First-principles data

We ran PBEsol on Ir7Ga (Fm-3m) and found that its density is 20.93 g/cm3, its energy above the lowest-energy combination of other phases is 25 meV atom⁻¹ and its N(EF) is 0.79 per eV per atom.